Calculated properties

## Ta7Pt6 in R-3m
r2SCAN results
DOS within ~0.4 eV of E$_{F}$: 0.659 states/eV per atom

## AuBiAs in P2$_{1}$3
r2SCAN results
theoretical E$_{gap}$: 0.00 eV

## CuAuLi$_{8}$ in I4$_{1}$/a, +1% (001) biaxial strain, out-of-plane dimension fixed
HSE06 results
DOS within ~0.4 eV of E$_{F}$: 0.325 states/eV per atom

## Fe$_{4}$Pd$_{3}$Ni in I4/mmm, biaxially strained by +0.8% in the (001) plane
EAM (force field) results
cell volume per atom: 13.0 Å^3/atom

## Ta$_{3}$Mo$_{5}$ in Imm2
PET-OMAD-S (machine-learned potential) results
wavenumber of the lowest-lying optical phonon at the Brillouin zone centre (negative if imaginary): 87.82 1/cm

## Fe$_{3}$Cu$_{2}$Co$_{2}$ in C2/m
MACE-MPA-0 (machine-learned potential) results
incompressibility: 151 GPa

## Ti$_{3}$Mo$_{5}$ in P4/mmm, biaxially strained by +1.2% in the (110) plane
r2SCAN results
cell parameter a: 3.140 Å
lattice parameter c: 12.86 Å
mass density: 8.169 g/cm^3
average nearest-neighbor distance: 2.677 Å
shortest Ti–neighbor distance in the first coordination shell: 2.703 Å
distance from titanium to the furthest atom in its first coordination sphere: 3.172 Å

## RbKBrI in P4/mmm
PBEsol results
Debye temperature (elastic): 133.6 K

## Ba$_{2}$HgAs$_{2}$ in Cmc2$_{1}$
PBEsol results
cell volume per atom: 31.4 Å^3/atom

## Hf$_{2}$ZrSiO$_{8}$ in Cmm2, lattice parameters set to Hf$_{2}$TiSiO$_{8}$ values
PBEsol results
directional harmonic mean hole mass ⟨1/m$_{h}$*⟩⁻¹: 2.133 m₀

## ScRhSnAl4 in P4/mmm, on the lattice of ScRhGaAl4
PBEsol results
elastic stiffness coefficient c$_{33}$: 237.4 GPa
elastic stiffness coefficient c$_{44}$: 51.43 GPa
Poisson's ratio (Hill): 0.301
longitudinal sound velocity v$_{l}$ (polycrystalline): 6.352 km s⁻¹
shear sound speed (polycrystalline): 3.390 km s⁻¹
Debye temperature (elastic): 442.2 K

## Cs$_{2}$RbKCd$_{4}$P$_{4}$ in C2/m, biaxially strained by +2% in the (010) plane
r2SCAN results
electron band mass: 0.07 m₀